Cl-terminated Si0.5Ge0.5(100)-(2×1) (one Cl per dimer atom), one impact of a neutral 15 eV Ar atom, normally incident, offset 0.1 Å from the centre of the widest interatomic gap at the top, straight-line path 1.85 Å from one Ge 1.2 Å below the top and 0.23 Å from a second Ge 2.5 Å below the top, Ts = 0 K, depth positive into the host from its highest atom, negative above; r2SCAN molecular dynamics (remark: one trajectory, not a mean); distance from the projectile to its nearest atom (at 48.1 fs) 2.72 Å; distance from the projectile to its nearest atom (at 56.2 fs) 2.38 Å; distance from the projectile to its nearest atom (at 71.6 fs) 1.87 Å; distance from the projectile to its nearest atom (at 101.1 fs) 2.70 Å; distance from the projectile to its nearest atom (at 155.1 fs) 2.95 Å; distance from the projectile to its nearest atom (at 191.1 fs) 3.18 Å
Si(100)-(2×1):F with one F per dimer Si atom, one impact of a neutral 5 eV F atom, θi = 0°, b = 1.31 Å from Si at −2.5 Å and 0.63 Å from Si at −3.9 Å relative to the top, T_slab = 0 K, depth positive below the host's top atom and negative above; r2SCAN molecular dynamics (remark: one trajectory, not a mean); distance from the projectile to its nearest atom (at 1.2 fs) 2.86 Å; distance from the projectile to its nearest atom (at 9.9 fs) 2.48 Å; distance from the projectile to its nearest atom (at 18.5 fs) 2.21 Å; distance from the projectile to its nearest atom (at 27 fs) 2.13 Å; distance from the projectile to its nearest atom (at 35.4 fs) 2.29 Å; distance from the projectile to its nearest atom (at 43.3 fs) 2.63 Å
Si3N4 (amorphous, with F and NH, rearranged), one impact of a neutral 5 eV H atom, polar angle 0°, aim 0.1 Å from highest Si, trajectory clearing F at 0.6 Å above the top by 0.69 Å and Si at 0.8 Å below the top by 0.10 Å, T_slab = 0 K, depth origin at the host's highest atom, positive downward; r2SCAN molecular dynamics (remark: one trajectory, not a mean; a learned potential made the glass); distance from the projectile to its nearest atom (at 14.6 fs) 1.57 Å; distance from the projectile to its nearest atom (at 16.9 fs) 1.70 Å; distance from the projectile to its nearest atom (at 24.1 fs) 0.93 Å; distance from the projectile to its nearest atom (at 26.4 fs) 1.18 Å; distance from the projectile to its nearest atom (at 36.7 fs) 2.54 Å; distance from the projectile to its nearest atom (at 44.1 fs) 1.52 Å
p(2×2)-reconstructed clean Ge(100) with buckled dimers, one impact of a neutral 25 eV Ar atom, 0° off normal, aimed 0.1 Å from the uppermost Ge, initial line of flight 0.10 Å from top Ge and 1.87 Å from Ge at depth 1.6 Å, T_sub = 0 K, depth w.r.t. the uppermost host atom (+ below, − above); r2SCAN molecular dynamics (remark: one trajectory, not a mean); distance from the projectile to its nearest atom (at 54.9 fs) 3.62 Å; distance from the projectile to its nearest atom (at 74.8 fs) 4.12 Å
H-terminated 4H-SiC(0001) with one H bonded to every topmost Si, one impact of a neutral 25 eV Ar atom, impinging along the normal, aimed 0.1 Å from the highest Si, with the line 0.10 Å from an H atom 1.5 Å over the top and 0.10 Å from an Si atom in the top level, surface at 0 K, depths below the host's highest atom (above it negative); r2SCAN molecular dynamics (remark: one trajectory, not a mean); distance from the projectile to its nearest atom (at 35.6 fs) 1.96 Å; distance from the projectile to its nearest atom (at 49.9 fs) 2.04 Å; distance from the projectile to its nearest atom (at 103.9 fs) 2.73 Å; distance from the projectile to its nearest atom (at 133.9 fs) 3.34 Å; distance from the projectile to its nearest atom (at 148.4 fs) 3.53 Å; distance from the projectile to its nearest atom (at 177 fs) 4.14 Å
Mo(110) without adsorbates, one impact of a neutral 75 eV Ar atom, normal incidence, impact parameters 0.87 Å to top-layer Mo and 0.84 Å to Mo at depth 2.1 Å, slab at 0 K, depth measured from the topmost host atom, positive inward; r2SCAN molecular dynamics (remark: one trajectory, not a mean); distance from the projectile to its nearest atom (at 23.5 fs) 1.77 Å; distance from the projectile to its nearest atom (at 41 fs) 1.83 Å; distance from the projectile to its nearest atom (at 99.6 fs) 3.16 Å; distance from the projectile to its nearest atom (at 159.3 fs) 3.89 Å; distance from the projectile to its nearest atom (at 197.3 fs) 4.45 Å
bare TiN(100) slab, one impact of a neutral 25 eV H atom, normal incidence, on a line 1.08 Å from N at the top and 1.12 Å from Ti 0.2 Å below the top, slab at 0 K, depth measured down from the highest host atom, negative above it; r2SCAN molecular dynamics (remark: one trajectory, not a mean; leaves out the loss to the electrons, which may be larger); distance from the projectile to its nearest atom (at 0.1 fs) 2.83 Å; distance from the projectile to its nearest atom (at 1 fs) 2.26 Å; distance from the projectile to its nearest atom (at 1.9 fs) 1.74 Å; distance from the projectile to its nearest atom (at 2.8 fs) 1.32 Å; distance from the projectile to its nearest atom (at 3.8 fs) 1.10 Å; distance from the projectile to its nearest atom (at 4.8 fs) 1.10 Å
bare anatase TiO2(101), one impact of a neutral 25 eV Ar atom, incident along the normal, aimed at a point 0.1 Å from the highest Ti atom, on a line that passes 1.58 Å from O at the top and 0.10 Å from Ti 0.9 Å below the top, slab at 0 K, depths below the host's highest atom, negative above it; r2SCAN molecular dynamics (remark: one trajectory, not a mean); distance from the projectile to its nearest atom (at 1.2 fs) 3.73 Å; distance from the projectile to its nearest atom (at 7.1 fs) 3.15 Å; distance from the projectile to its nearest atom (at 13 fs) 2.61 Å; distance from the projectile to its nearest atom (at 18.9 fs) 2.17 Å; distance from the projectile to its nearest atom (at 26.3 fs) 1.64 Å; distance from the projectile to its nearest atom (at 29 fs) 1.55 Å
GaN(0001) with an Cl to top-Ga ratio of 3:4, one impact of a neutral 25 eV Ar atom, along the surface normal, aimed 0.1 Å off the outermost atom (Cl), line of flight 0.13 Å from Cl located 2.1 Å above the top and 0.40 Å from Ga at the top, substrate at 0 K, depths positive below the host's highest atom, negative above; r2SCAN molecular dynamics (remark: one trajectory, not a mean); distance from the projectile to its nearest atom (at 1.2 fs) 3.67 Å; distance from the projectile to its nearest atom (at 7.1 fs) 3.02 Å; distance from the projectile to its nearest atom (at 13 fs) 2.38 Å; distance from the projectile to its nearest atom (at 19.4 fs) 1.80 Å; distance from the projectile to its nearest atom (at 24.2 fs) 1.60 Å; distance from the projectile to its nearest atom (at 38.4 fs) 2.22 Å
free monolayer of h-BN, one impact of a neutral 5 eV Cl atom, incident along the normal, on a line that passes 0.71 Å from B at the top and 0.73 Å from N at the top, slab at 0 K, depths below the host's highest atom, negative above it; r2SCAN molecular dynamics (remark: one trajectory, not a mean); distance from the projectile to its nearest atom (at 165.9 fs) 3.72 Å